First-principles data

DFT-PBE run on akimotoite (magnesium metasilicate) finished: ΔEf = -2.7 eV/atom; vs lab value: formation enthalpy = -1490 kJ/mol (ilmenite, 298 K)
DFT (LDA) run on PbHgTe2 (P3m1) finished: ΔEf = -0.1 eV/atom
DFT-PBEsol run on NiCu5 (P-3m1) finished: ΔEf = 0.0 eV/atom
PET-OMAD-S (machine-learned potential) run on orthorhombic AlBSb2 (Amm2) (remark: doubtful: it includes the strain energy of another functional's geometry) finished: ΔEf = 0.7 eV/atom
DFT-r2SCAN run on Na2CrFeF6 (C2/m) (remark: doubtful: it includes the strain energy of another functional's geometry) finished: ΔEf = -2.7 eV/atom
DFT (LDA) run on cubic Ba2SbTaO6 (Fm-3m) finished: ΔEf = -2.9 eV/atom
DFT-PBE run on VN (P63/mmc) finished: ΔEf = -1.1 eV/atom; vs lab value: VN (Fm-3m): formation enthalpy = -52 kcal/mol (298 K)
DFT-PBE run on rhombohedral Pb3Hg2S3Se2 (R3m) finished: ΔEf = -0.3 eV/atom
DFT (LDA) run on tetragonal Ru-Ni-Cu-Al compound Ru2Ni2Cu3Al7 (P4mm) (remark: doubtful: it includes the strain energy of another functional's geometry) finished: ΔEf = -0.5 eV/atom
DFT-PBE run on orthorhombic Pt3Pd3Si2 (platinum palladium silicide) (Pmmm) finished: ΔEf = -0.4 eV/atom
PET-OMat-S (machine-learned potential) run on monoclinic HfPtS4 (hafnium platinum sulfide) (P2/m) (remark: doubtful: it includes the strain energy of another functional's geometry) finished: ΔEf = -0.9 eV/atom
optB88-vdW run on GeSi3 (P2/m) finished: ΔEf = 0.0 eV/atom
DFT (LDA) run on hexagonal cobalt ditelluride (P6_3/mmc) (remark: doubtful: it includes the strain energy of another functional's geometry) finished: ΔEf = -0.1 eV/atom; vs lab value: CoTe2 (Pnnm): formation enthalpy = -19.5 kcal/mol (measured at 603-723 K, corrected to 298 K with estimated heat capacity change, emf cell)
SevenNet-l3i5 (machine-learned potential) run on trigonal Pt-Cu-Al compound PtCuAl3 (P-3m1) finished: ΔEf = -0.6 eV/atom
DFT-r2SCAN run on trigonal Cd2Mg2S3Te (P3m1) finished: ΔEf = -1.1 eV/atom
PBE+D3(BJ) run on monoclinic Al4PAs2Sb (Cm) finished: ΔEf = -0.3 eV/atom
DFT (LDA) run on rhombohedral Zr3Si4C3Ge4 (R3m) (remark: doubtful: it includes the strain energy of another functional's geometry) finished: ΔEf = 0.2 eV/atom
DFT-PBE run on monoclinic RuPt5GeSi5 (Pm) finished: ΔEf = -0.6 eV/atom
PBE+D3(BJ) run on trigonal HfZrSn3S5Se5 (P3m1) finished: ΔEf = -0.9 eV/atom
MACE-MPA-0 (machine-learned potential) run on SnSiO4 (P21) finished: ΔEf = -2.2 eV/atom
DFT-PBEsol run on tetragonal NaLiFe2As2 (sodium lithium iron arsenide) (P4mm) finished: ΔEf = -0.4 eV/atom
PBE+U run on VSbO2F2 (C2/c) finished: ΔEf = -2.6 eV/atom
DFT-PBEsol run on tetragonal CaHgBiF (calcium mercury bismuth fluoride) (P4/nmm) finished: ΔEf = -1.5 eV/atom
DFT-PBE run on TiVC2 (R-3m) finished: ΔEf = -0.7 eV/atom